DFT results

Compound, Space group, System, Method, Remark, Result, measured
rhombohedral TlGaSeTe, "R3m, #160", "atomically thin sheet, 3 layers", DFT-LDA, doubtful, E_vac − E_F 4.74 eV, -
rutile GeO2, -, "(100) surface, 6.6 Å film", HSE06@PBE, -, VBM depth below vacuum 9.80 eV, -
L21 NbRu2Al, -, "(110) surface, 6.6 Å film", PW91, -, calculated energy gap 0.00 eV, -
Al2CS, P3m1, "(11-20) surface, 8.6 Å film", r2SCAN+D3(BJ), -, VBM depth below vacuum 4.84 eV, -
hcp Al, "P6_3/mmc, #194", "(10-10) surface, 19.7 Å film", PW91, -, electronic density of states near the Fermi level (within about 0.4 eV) 0.421 states/eV per atom, -
monoclinic MgCdZn2Te4, "Cm, #8", "(010) surface, 4.5 Å film", DFT (PBE), -, average distance from each atom to its closest neighbor 2.645 Å; separation of the film's two opposite outermost atomic planes 2.944 Å; minimum interatomic distance 2.588 Å, -
cubic BeOs2Si, "Fm-3m, #225", -, DFT (PBEsol), -, a-axis lattice constant 5.728 Å; crystal density 14.76 g/cm³; average distance from each atom to its closest neighbor 2.480 Å; minimum interatomic distance 2.480 Å, -
triclinic Na2LiNi3O6, "P-1, #2", "(001) surface, 18.6 Å film", DFT (PBE), -, E_vac − E_F 3.26 eV, -
orthorhombic La2OSe2, "Pnma, #62", -, DFT (PBEsol), -, crystal density 6.130 g/cm³; average distance from each atom to its closest neighbor 2.602 Å; a-axis lattice constant 16.22 Å; cell length b 4.144 Å; length of lattice vector c 7.281 Å; average bond length from Se to its 3 closest atoms 2.991 Å, -
orthorhombic Cs3BrI2, "Cmmm, #65", -, DFT (PBEsol), -, formation energy per atom -1.78 eV atom⁻¹, -
LaAsO4, I41/amd, -, MACE-MPA-0 (machine-learned potential), -, modulus of rigidity (Hill average) 35.60 GPa; Young's modulus E in the Hill approximation 96.39 GPa; C11 176.4 GPa; C12 41.32 GPa; C13 82.81 GPa; C33 264.1 GPa, -
half-Heusler TiNiSn, -, "(110) surface, 4.1 Å film", MACE-MPA-0+D3(BJ) (machine-learned potential), -, surface energy per unit area 1.98 J/m^2, -
orthorhombic ordered Hf0.25Zr0.75O2, "Amm2, #38", -, HSE06 hybrid DFT, -, calculated max. energy gap near E_F 5.772 eV; calculated ε(lowest unoccupied) − ε(highest occupied) 5.772 eV, -
rutile MgF2, "P4_2/mnm, #136", "(110) surface, 13.1 Å film", DFT (PBE), -, VBM depth below vacuum 8.91 eV, -
TiNbH4, R-3m, "Mn substituting for Ti, 1 in 4", DFT (PBEsol), -, electronic density of states near the Fermi level (within about 0.4 eV) 0.345 states/eV per atom; spin polarization near E_F -16.89 %; net magnetic moment of the simulation cell (spin only) 1.024 μ_B; largest atomic spin magnetic moment 1.395 μ_B, -
orthorhombic Hf2SiGeO8, "Immm, #71", -, DFT (PBEsol), -, formation energy per atom -2.76 eV atom⁻¹, -
SnSiO4, I-4, -, HSE06 hybrid DFT, -, calculated minimum direct energy gap 5.213 eV, -
Pb2HfZrO6, R3m, -, DFT (PBE), -, C44 44.99 GPa; ν_H 0.302; longitudinal sound speed in the polycrystalline material 4.778 km s⁻¹; transverse elastic wave velocity in the polycrystal 2.544 km s⁻¹; elastic-constant Debye temperature T_D 344.4 K, -
CsCl-type TaW, -, -, EAM (force field), -, mixing energy relative to W and Ta in the Im-3m structure 8.893 meV atom⁻¹, -
orthorhombic TiMo, "Cmmm, #65", "(100) surface, 11.1 Å film", PBE+rVV10L, -, E_vac − E_F 3.82 eV, -
cubic Pt3Hg, "Pm-3m, #221", "(111) surface, 11.6 Å film", optB88-vdW, -, surface energy per unit area 1.56 J/m^2, -
C54 TiSi2, "Fddd, #70", -, DFT-LDA, -, electronic density of states near the Fermi level (within about 0.2 eV) 0.379 states/eV per atom, -
ordered InP0.5Sb0.5, -, "slab cut parallel to the (11-20) plane, about 8 Å thick (on the ordered crystal's own axes), with As for the outermost P", DFT (PBE), -, calculated energy gap 0.00 eV, -
AlN, Fm-3m, "(001) surface, 4.0 Å film", DFT (PBEsol), -, VBM depth below vacuum 5.02 eV, "AlN (P63mc): ionisation energy 9.5 eV (air-exposed epitaxial film, unchanged after sputter and anneal, synchrotron ARUPS)"